First-principles data

## Sn₂GaAlBa₂H₂ (space group P3m1), superlattice period 2 + 2
HSE06 results
reciprocal of the direction-averaged inverse hole effective mass: 0.144 mₑ